Q: What does DFT (r2SCAN) give for the (10-11) surface of TiCo6Si6 (P6/mmm) (7.3 Å film) (remark: doubtful)?
A: The N(E) within ~0.2 eV of E$_F$ is 0.567 states/eV per atom, the spin polarisation in the vicinity of the Fermi level is -8.83 % and the largest local magnetic moment (spin contribution) is 1.546 Bohr magnetons.

Q: What does SevenNet-0 (machine-learned potential) give for Bi$_5$TeY$_6$ (C2/m, no. 12)?
A: The ΔE$_f$ is -1.01 eV/atom.

Q: What does MACE-MPA-0 (machine-learned potential) give for the (100) surface of P$_2$PdRb$_2$ (Cmcm, no. 63) (6.5 Å thick)?
A: The surface energy γ is 0.16 J/m².

Task: estimate the DFT (PBEsol) result for a neutral missing O atom (3-fold site) in La$_4$O$_{12}$Zr$_3$ (R-3, no. 148) (38-atom supercell).
Answer: calculated max. energy gap near E$_F$ 2.433 eV and calculated energy separation between the highest filled and lowest empty states 0.542 eV

Q: What does DFT (r2SCAN) give for the (001) surface of Fe$_4$Pd$_2$Pt$_3$ (C2/m, no. 12) (15.3 Å thick)?
A: The WF is 4.82 eV.

Q: What does WC give for neutral Pt on the Si site in PtSi$_2$Zr$_2$ (Immm, no. 71) (35-atom supercell)?
A: The N(E) within ~0.4 eV of E$_F$ is 0.562 states/eV per atom.

Task: estimate the hybrid DFT (HSE06) result for a Bi dopant on an Al site in D03 AlCu$_3$ (1 of 8 replaced) (remark: doubtful).
Answer: ΔE$_{sub}$ 1.90 eV

Q: What does DFT (PBEsol) give for HfZr3Rh4Cu4Zn4 (I222)?
A: The N(E) within ~0.4 eV of E$_F$ is 0.596 states/eV per atom and the E$_{mix}$ (ref. HfRhCuZn and ZrRhCuZn, both I-4m2) is 0.041 meV/atom.

Q: What does hybrid DFT (HSE06) give for the (100) surface of BaGa$_2$IrPt (P4/nmm, no. 129) (4.4 Å thick) (remark: doubtful)?
A: The WF is 3.12 eV.

Task: estimate the TASK result for a neutral missing In atom (next to 2 As and 2 P) in As$_5$Ga$_3$In$_5$P$_3$ (Pmm2, no. 25) (32-atom supercell).
Answer: calculated max. energy gap near E$_F$ 1.028 eV and calculated energy separation between the highest filled and lowest empty states 0.000 eV

Q: What does DFT (r2SCAN) give for C$_4$CsO$_4$Rb$_3$ (Amm2, no. 38)?
A: The average volume per atom is 19.4 A^3/atom.

Q: What does hybrid DFT (HSE06) give for Cu$_2$FeNiZr$_8$ (P422, no. 89)?
A: The N(E) within ~0.4 eV of E$_F$ is 0.838 states/eV per atom and the E$_{mix}$ (ref. Zr$_4$CuNi and Zr$_4$CuFe, both I422) is 2.838 meV/atom.

Task: estimate the DFT (r2SCAN) result for Pd4Si (Fdd2).
Answer: ΔE$_f$ -0.42 eV/atom

Task: estimate the PET-OMat-S (machine-learned potential) result for a Ge dopant on a Si site (4-fold site) in Cu$_4$Si$_3$Sr$_2$Zn (C222, no. 21) (1 of 9 replaced).
Answer: ΔE$_{sub}$ -0.14 eV

Task: estimate the DFT (r2SCAN) result for Zr substituting for Ti in TiRh5 (Cmmm) (1 in 6).
Answer: ΔE$_{sub}$ 0.01 eV

Task: estimate the r2SCAN-L result for AuLa$_2$Rh$_2$ (P2/m, no. 10).
Answer: average volume per atom 23.5 A^3/atom